[PBE] LiF5 [R3m]: formation energy = -0.97 eV per atom
[r2SCAN+rVV10] CdP8Te [P2]: crystal density = 3.44 g/cm^3, decomposition energy (negative if stable) = 27 meV per atom, cohesive energy of the solid = 3.30 eV per atom
[PBEsol] γ-MnO(OH) [P21/c]: formation energy = -1.46 eV per atom; vs lab value: formation enthalpy = -577 kJ/mol (monoclinic, 298 K)
[r2SCAN+rVV10] KTlTe2 [I4/mcm]: magnetic moment = 0.00 μ_B/atom
[r2SCAN] orthorhombic yttrium nickelate perovskite: maximum local moment m_max = 0.94 Bohr magnetons, saturation magnetization = 0.22 T, modulus of the electron spin polarization P(EF) = 100 %, energy of the lowest non-ferromagnetic order relative to the ferromagnetic state = 43 meV per magnetic atom; vs lab value: YNiO3 (monoclinic perovskite, P21/c): ordered moment = 0.7 μB (for Ni, Ni4+ site of charge-disproportionated structure)
[r2SCAN] Fe2TiS4 [I-42m]: magnetic moment = 0.00 μ_B/atom
[r2SCAN+rVV10] CaYbAs [I4/mmm]: mean atomic volume = 25.9 Å3/atom
[vdW-DF3-opt2] monoclinic indium monoselenide: crystal density = 6.10 g/cm^3, decomposition energy (negative if stable) = -16 meV per atom; vs lab value: InSe (phase not stated): density = 5560 kg/m³